DFT results

At the DFT-r2SCAN level, Nd1 Rh2 Si2 (space group #139) shows a shear modulus of elasticity of 92.1 GPa and an E of 230 GPa.
At the r2SCAN+rVV10 level, SiClF3 (chlorotrifluorosilane) (space group #14) shows an average volume per atom of 17.6 Å³/atom.
At the r2SCAN+rVV10 level, thortveitite-type manganese(II) pyrophosphate (space group #12) shows a spin polarisation of the current along its most favourable direction of 0.0 %, a largest altermagnetic splitting between spin-up and spin-down bands of 0.00 eV and a mean altermagnetic spin-splitting energy ⟨ΔE⟩ of 0.000 eV.
At the r2SCAN+rVV10 level, Cs2 S4 Ta1 Tl1 (space group #18) shows a mass density of 4.89 g cm⁻³, an energy above the lowest-energy combination of other phases of 29 meV per atom and a cohesive energy per atom of 4.34 eV atom⁻¹.
According to DFT-r2SCAN, Cu2Zn3F12 (space group R-3) has a mass density of 4.75 g cm⁻³, an energy above the lowest-energy combination of other phases of 59 meV per atom and a cohesive energy per atom of 3.43 eV atom⁻¹.
According to DFT-r2SCAN, RuBe2 (space group P-62m) (no spin) has a shear modulus of elasticity of 137 GPa and an E of 337 GPa.
According to DFT-r2SCAN, K1 Mn1 Sb1 (space group #129) has a net spin moment of 0.00 μ_B/atom.
At the DFT-PBE level, Gd7 N5 O3 (space group #8) shows a calculated band gap of 0.44 eV.